When C3Sn3Si2 (Cm) is calculated with r²SCAN, the V/N is 17 Å3/atom.
We ran v2-sregTM on Sc_Al (q = 0) (12-fold site) in ScFeAl5 (P4/mmm) (28-atom supercell) (remark: doubtful: the average over energy may be far from the value at the Fermi level itself, and can even change the other way) and found that its average DOS within approximately ±0.4 eV of the Fermi level is 0.499 states/eV per atom.
When Zn substituting for Pd (14-fold site) in Pd5AuIn3 (P63/mcm) (1 in 20) is calculated with r²SCAN, the substitution energy is 0.2 eV.
When V_Ge (q = 0) (next to 1 C) in Ge3Si8C (Cm) (36-atom supercell) is calculated with r²SCAN, the maximum host-atom displacement is 1.161 Å.
When the (100) surface plane of V8Ir (I4/mmm) (4.4 Å thick film) is calculated with HSE, the E_vac − E_F is 3.6 eV.
We ran r²SCAN on Y_Mg (q = 0) in Mg2Y3Au3Zn (Cm) (27-atom supercell) and found that its avg. 1NN radial relaxation around the defect (+ outward, − inward) is 0.073 Å and its maximum host-atom displacement is 0.144 Å.
We ran HSE on Sb substituting for As (site 2 of 2) in Y4SiAs2Se (I-4m2) (1 in 8) and found that its substitution energy is 1.1 eV.
When CdZn6Te7 (R3m) is calculated with GGA-PBEsol, the unit cell dimension a is 4.327 Å and the c lattice constant is 74.47 Å.
We ran HSE on LiCdPSe4 (I-4) and found that its V/N is 27 Å3/atom.
When VCo3Ni4 (I4/mmm) is calculated with MACE-MPA-0 (machine-learned potential), the lowest zone-center optical phonon frequency (negative if imaginary) is 137.1 cm^-1.
We ran TM on a sheet of ordered SnS1.5Te0.5 (remark: doubtful) and found that its IP is 5.7 eV.
We ran HSE on the (001) surface of Hf5Ru6Sn (Immm) (20.4 Å film) and found that its computed energy gap is 0.0 eV.